{"formula": "CuGePAs", "sg": "R3m", "xc": "r²SCAN", "V/N [Å³ per atom]": 19.9}
{"formula": "Zr3S2Se4", "sg": "R3", "xc": "rVV10", "calculated minimum direct band gap [eV]": 1.081}
{"formula": "BaCu2P2", "sg": "P4/nmm", "xc": "HISS", "softest optical mode frequency at q = 0 (negative if unstable) [cm-1]": 84.28}
{"formula": "Ni2Ag2SnSb", "sg": "P4mm", "case": "on the lattice of Ag2Au2SnSb", "xc": "MACE-MPA-0 (machine-learned potential)", "remark": "without LO-TO splitting", "highest Γ-point phonon frequency [cm-1]": 129}
{"formula": "Cd3ZnTe3S", "sg": "Pmm2", "xc": "MACE-MPA-0 (machine-learned potential)", "V/N [Å³ per atom]": 32.0}
{"formula": "Mg2AgAlTe4", "sg": "I-42m", "xc": "LDA", "harmonic mean of the directional hole effective masses [m_0]": 0.363}
{"formula": "YAgS2", "sg": "P2/m", "xc": "HISS", "calculated band-gap energy [eV]": 3.47}
{"formula": "ordered CaAs0.25P2.75", "sg": "P1", "case": "(100) in-plane biaxial strain of +2%", "xc": "GGA-PBEsol", "calculated minimum direct band gap [eV]": 0.952}
{"formula": "Sn3SSe5", "sg": "R3", "case": "+2.4% shear strain between [1-100] and [11-20]", "xc": "r²SCAN+D3(BJ)", "softest optical mode frequency at q = 0 (negative if unstable) [cm-1]": 64.05}
{"formula": "titanium orthosilicate (TiSiO4)", "sg": "Cmmm", "xc": "revPBE0", "calculated band-gap energy [eV]": 3.45}
{"formula": "La2AgIn3", "sg": "Cm", "xc": "GGA-PBEsol", "electrical resistivity at 300 K [μΩ cm]": 71.0}
{"formula": "Cs4Cu4Te3Se", "sg": "Cm", "case": "-4.5% [100] uniaxial strain", "xc": "DD-r²SCANH", "calculated band-gap energy [eV]": 3.27}